{"formula": "Sn atom dissolved interstitially in amorphous W2C", "case": "relaxed from the largest voids, site-averaged", "xc": "RPBE on r2SCAN geometries", "remark": "the same calculation in r2SCAN missed its lab check; a learned potential made the glass; single hops understate the barrier to diffusion", "migration barrier of the lowest-energy single hop, relative to its starting site [eV]": 2.93, "solution energy at the saddle point of the lowest-barrier hop, relative to bulk Sn [eV]": 5.32}
{"formula": "As in place of one Ir atom 0.8 Å below the Si-terminated IrSi(011) surface", "case": "axes b < a < c, As relaxes off the site", "xc": "rev-vdW-DF2", "remark": "this method missed its lab check on pure metals; metastable, as the impurity lies lower away from the site", "formation energy of substitutional As at the Ir site relative to AsH3(g) − 3/2 H2(g) and Ir(s) [eV]": 0.00}
{"formula": "gas-phase dissociative electron attachment e⁻ + ZnMe(NC4H8) → Zn(NC4H8)⁻ + CH3", "case": "ligand: pyrrolidino", "xc": "PBE0-D3(BJ)//ωB97X-D3(BJ)", "remark": "not checked against measurements", "thermodynamic threshold energy at 0 K [eV]": 1.78}
{"formula": "gas-phase electron-impact dissociative ionization e + InFBr2 → InFBr⁺ + Br + 2e", "xc": "B2GP-PLYP-D3(BJ)//ωB97X-D3(BJ)", "remark": "not checked against measurements", "thermodynamic threshold energy at 0 K [eV]": 11.45}
{"formula": "PdIn", "sg": "Pm-3m", "case": "r2SCAN structure", "xc": "HSE06 + Boltzmann transport with a constant mean free path", "remark": "the same calculation in r2SCAN missed its lab check", "295 K Hall concentration (unsigned, from the mean Hall coefficient) [×10²² cm⁻³]": 9.32, "Hall mobility at 295 K divided by the mean free path in nm [cm²/Vs]": 0.736}
{"formula": "the reaction Ir(MeCp)(chd)(g) + 9/2 CH3CH(CH3)OH(g) → Ir(s) + 9/2 CH3C(CH3)O(g) + 6 C2H4(g)", "case": "chd: 1,3-cyclohexadiene", "xc": "optB88-vdW//rev-vdW-DF2", "remark": "this method missed its lab check, putting depositions too far uphill", "reaction energy from total electronic energies [eV]": 3.42, "free energy of reaction, ΔG_r, at 200 °C and a partial pressure of 1 bar for each gas [eV]": -1.67, "free energy of reaction, ΔG_r, at 300 °C and a partial pressure of 1 bar for each gas [eV]": -2.60, "free energy of reaction, ΔG_r, at 400 °C and a partial pressure of 1 bar for each gas [eV]": -3.53}
{"formula": "hexagonal close-packed ruthenium metal", "case": "V_Ru-mediated Cr_Ru diffusion, path: the lowest for long-range travel", "xc": "RPBE", "remark": "a rival form or path lies close; the same calculation in PBEsol missed its lab check", "volume of migration, defined as +∂E_m/∂p [Å3]": 2.3, "biaxial strain sensitivity of the activation energy for migration, (001) plane, tension positive [meV/%]": -66, "smallest signed change in migration barrier per unit tensile strain over all orientations, uniaxial stress along [100] [meV/%]": -51, "highest change in migration barrier per unit tensile strain over all orientations, uniaxial stress along [100] [meV/%]": 13}
{"formula": "H⁺ fragment ion production via e⁻ + ZnH(CF3) → Zn(CF3) + H⁺ + 2e⁻ in the gas phase", "xc": "B2GP-PLYP-D3(BJ)//ωB97X-D3(BJ)", "remark": "not checked against measurements", "thermodynamic threshold energy at 0 K [eV]": 16.83}